Computed values

| formula | case | functional | remark | log10 of the first-order rate constant for reaction of the adsorbed species, in s⁻¹, at 250 °C |
|---|---|---|---|---|
| amorphous SiO2 with 4.1 OH per nm² | reaction AlMe3 → AlC2H6* + CH3* (AlMe3 = trimethylaluminium), 1.45 nm² cell, gas at 10 Pa | transition-state theory on ωB97M-V//r2SCAN+rVV10 | r2SCAN+rVV10 missed its lab check on sticking probabilities; one patch of a glass that a learned potential made; the slab has a lower form; with estimated vibrations | -12.1 |